DFT results

[ωB97M-V//ωB97X-D3(BJ)] the gas-phase dissociative ionization e⁻ + GaEtCl → GaEt⁺ + Cl + 2 e⁻ (remark: not checked against measurements): thermochemical threshold at 0 K = 10.37 eV
[CCSD(T)//ωB97X-D3(BJ)] gas-phase electron-impact dissociative ionization e + SiH₃(OAc) → SiH₂(OAc)⁺ + H + 2e (remark: not checked against measurements): thermochemical threshold at 0 K = 9.99 eV
[r2SCAN-D4//ωB97X-D3(BJ)] the gas-phase dissociative electron attachment e⁻ + BH(OEt) → B(OEt) + H⁻ (remark: not checked against measurements): thermochemical threshold at 0 K = 1.95 eV
[B2GP-PLYP-D3(BJ)//ωB97X-D3(BJ)] gas-phase ion-pair formation e⁻ + Co(CO)(NO)(NCMe) → Co(CO)(NO)⁻ + MeCN⁺ + e⁻, NCMe: acetonitrile (remark: not checked against measurements): thermochemical threshold at 0 K = 11.94 eV
[PBE0-D3(BJ)//ωB97X-D3(BJ)] gas-phase dissociative ionization e⁻ + IrCp(chd) → Ir(chd)⁺ + Cp + 2 e⁻, chd: 1,3-cyclohexadiene (remark: not checked against measurements): thermochemical threshold at 0 K = 11.47 eV
[ωB97M-V//ωB97X-D3(BJ)] gas-phase ion-pair formation e⁻ + CoCl2(py) → CoCl(py)⁺ + Cl⁻ + e⁻, py: pyridine (remark: not checked against measurements): thermochemical threshold at 0 K = 7.08 eV
[PBE0-D3(BJ)//ωB97X-D3(BJ)] the gas-phase dissociative electron attachment e⁻ + ScH2(NH2) → ScH(NH2)⁻ + H (remark: not checked against measurements): thermochemical threshold at 0 K = 2.36 eV
[ωB97M-V//ωB97X-D3(BJ)] the gas-phase dissociative electron attachment e⁻ + AlMe(iBu) → Al(iBu) + CH3⁻ (remark: not checked against measurements): thermochemical threshold at 0 K = 1.79 eV
[B2GP-PLYP-D3(BJ)//ωB97X-D3(BJ)] the gas-phase dissociative electron attachment e⁻ + SbMe2(SMe) → SbMe(SMe)⁻ + CH3 (remark: not checked against measurements): thermochemical threshold at 0 K = 1.08 eV
[ωB97M-V//ωB97X-D3(BJ)] gas-phase dissociative ionization e⁻ + GeCl2(SMe2) → GeCl(SMe2)⁺ + Cl + 2 e⁻ (remark: not checked against measurements): thermochemical threshold at 0 K = 10.30 eV
[r2SCAN-D4//ωB97X-D3(BJ)] the gas-phase dissociative ionization e⁻ + VCl3(OEt) → VCl3 + OEt⁺ (rearranged) + 2 e⁻ (remark: not checked against measurements): thermochemical threshold at 0 K = 9.95 eV
[r2SCAN-D4//ωB97X-D3(BJ)] H-loss channel forming Rh(PF₃)₄⁻ in DEA to gaseous RhH(PF₃)₄ (remark: not checked against measurements): thermochemical threshold at 0 K = -0.68 eV
[PBE0-D3(BJ)//ωB97X-D3(BJ)] gas-phase dissociative ionization e⁻ + i-C3F7OCH3 → (CF3)2CFOCH2⁺ + H + 2 e⁻, parent molecule: heptafluoroisopropyl methyl ether: thermochemical threshold at 0 K = 12.10 eV
[B2GP-PLYP-D3(BJ)//ωB97X-D3(BJ)] gas-phase dissociative ionization e⁻ + SiHMe2Cl → SiHMeCl + CH3⁺ + 2 e⁻ (remark: not checked against measurements): thermochemical threshold at 0 K = 13.62 eV
[r2SCAN-D4//ωB97X-D3(BJ)] gas-phase dissociative electron attachment e⁻ + InMe2(OiPr) → InMe(OiPr) + CH3⁻ (remark: not checked against measurements): thermochemical threshold at 0 K = 2.45 eV
[r2SCAN-D4//ωB97X-D3(BJ)] O-loss channel forming SiH(OH)⁻ in DEA to gaseous Si(O)H(OH) (remark: not checked against measurements): thermochemical threshold at 0 K = 5.90 eV
[PBE0-D3(BJ)//ωB97X-D3(BJ)] gas-phase ion-pair formation e⁻ + GeCp(OH) → Ge(OH)⁺ + Cp⁻ + e⁻ (remark: not checked against measurements): thermochemical threshold at 0 K = 8.00 eV
[r2SCAN-D4//ωB97X-D3(BJ)] the gas-phase dissociative ionization e⁻ + BCl2(NMe2) → BCl2 + NMe2⁺ + 2 e⁻ (remark: not checked against measurements; a ground state's spin is unsure; the ion is taken intact, though it has a lower isomer): thermochemical threshold at 0 K = 13.57 eV
[PBE0-D3(BJ)//ωB97X-D3(BJ)] the gas-phase dissociative ionization e⁻ + GeMe2(SiH3) → GeMe(SiH3)⁺ + CH3 + 2 e⁻ (remark: not checked against measurements): thermochemical threshold at 0 K = 9.92 eV
[ωB97M-V//ωB97X-D3(BJ)] the gas-phase dissociative ionization e⁻ + SnH2(thf) → SnH(thf) + H⁺ + 2 e⁻, thf: tetrahydrofuran (remark: not checked against measurements): thermochemical threshold at 0 K = 16.22 eV
[B2GP-PLYP-D3(BJ)//ωB97X-D3(BJ)] gas-phase ion-pair formation e⁻ + SnH2(NMe2)2 → SnH2(NMe2)⁺ + NMe2⁻ + e⁻ (remark: not checked against measurements): thermochemical threshold at 0 K = 8.58 eV
[PBE0-D3(BJ)//ωB97X-D3(BJ)] Cl-loss channel forming GaHF⁻ in DEA to gaseous GaHFCl (remark: not checked against measurements): thermochemical threshold at 0 K = 2.64 eV
[CCSD(T)//ωB97X-D3(BJ)] gas-phase ion-pair formation e⁻ + Ga(NMe2)2 → Ga(NMe2)⁺ + NMe2⁻ + e⁻ (remark: not checked against measurements): thermochemical threshold at 0 K = 8.11 eV
[PBE0-D3(BJ)//ωB97X-D3(BJ)] gas-phase ion-pair formation e⁻ + InEt(hmds) → In(hmds)⁻ + C2H5⁺ + e⁻, hmds: bis(trimethylsilyl)amido (remark: not checked against measurements): thermochemical threshold at 0 K = 8.29 eV
[B2GP-PLYP-D3(BJ)//ωB97X-D3(BJ)] gas-phase dissociative ionization e⁻ + Hguan → guan⁺ (rearranged) + H + 2 e⁻, parent molecule: N,N'-diisopropyl-N'',N''-dimethylguanidine, guan: the neutral radical of the N,N'-diisopropyl-2-dimethylamidoguanidinato ligand (remark: this method's mean absolute error is over its lab check's limit): thermochemical threshold at 0 K = 9.42 eV
[PBE0-D3(BJ)//ωB97X-D3(BJ)] gas-phase dissociative ionization e⁻ + Ru(PhEt)(cod) → Ru(cod)⁺ + PhEt + 2 e⁻, PhEt: ethylbenzene, cod: 1,5-cyclooctadiene (remark: not checked against measurements): thermochemical threshold at 0 K = 8.56 eV
[ωB97M-V//ωB97X-D3(BJ)] ReF + O⁻ channel of DEA to gaseous ReOF (remark: not checked against measurements; a ground state's spin is unsure): thermochemical threshold at 0 K = 4.98 eV
[B2GP-PLYP-D3(BJ)//ωB97X-D3(BJ)] gas-phase dissociative ionization e⁻ + SiMe2(OH)2 → SiMe(OH)2 + CH3⁺ + 2 e⁻ (remark: not checked against measurements): thermochemical threshold at 0 K = 13.73 eV
[PBE0-D3(BJ)//ωB97X-D3(BJ)] the gas-phase ion-pair formation e⁻ + CH2=CHCN → CHCHCN⁺ (rearranged) + H⁻ + e⁻, parent molecule: acrylonitrile (remark: not checked against measurements): thermochemical threshold at 0 K = 13.06 eV
[ωB97M-V//ωB97X-D3(BJ)] gas-phase dissociative ionization e⁻ + AuMe(CNMe) → AuMe⁺ + CNMe + 2 e⁻, CNMe: methyl isocyanide (remark: not checked against measurements): thermochemical threshold at 0 K = 11.01 eV
[ωB97M-V//ωB97X-D3(BJ)] gas-phase dissociative ionization e⁻ + SnCl2(py) → SnCl(py)⁺ + Cl + 2 e⁻, py: pyridine (remark: not checked against measurements): thermochemical threshold at 0 K = 9.85 eV
[PBE0-D3(BJ)//ωB97X-D3(BJ)] gas-phase dissociative ionization e⁻ + BF3(py) → BF2(py)⁺ + F + 2 e⁻, py: pyridine (remark: not checked against measurements): thermochemical threshold at 0 K = 11.61 eV